DFT results

With GW (G₀W₀@r²SCAN), we obtain for C4H10N12O8 in C2/c a calculated band gap of 6.1 eV.
Calculations on SrCu2SnSb2 in P-3m1 with r²SCAN+SOC yield a calculated band gap of 0.0 eV.
Calculations on TaNb2WC4 in R3m (R3m-ordered, unlike-pair fraction 10%) with HSE06 yield a calculated band gap of 0.0 eV.
With MVS, we obtain for Pd3Cu3Au2 in Cmmm a calculated band gap of 0.0 eV.
Measurements on Sb (amorphous) find a band gap of 0.1 eV. Calculations on Sb (antimony) in C2/m with HSE06+D3(BJ) yield a calculated band gap of 0.0 eV.
With PBEsol, we obtain for SrNiCuAu in Pm ((100)-plane biaxial strain: -0.5%) a calculated band gap of 0.0 eV.
Calculations on CsPbGeO3F in P-6m2 with GW (G₀W₀@r²SCAN) yield a calculated band gap of 4.8 eV.
With BLYP, we obtain for SbAlBP3 in Imm2 a calculated band gap of 0.0 eV.
With HISS, we obtain for CaCu2O3 in Pmmn (+3% uniaxial strain along [100], other dimensions held) a calculated band gap of 0.0 eV.
Calculations on MoPt2Se4Te2 in Cm with PBEsol+DMFT yield a calculated band gap of 0.0 eV.
Calculations on Ge5STe4 in R-3m with HSE06 yield a calculated band gap of 0.4 eV.
Calculations on cubic potassium niobium oxide (under uniaxial strain of +1% in the [001] direction) with DD-PBE0 yield a calculated band gap of 2.7 eV.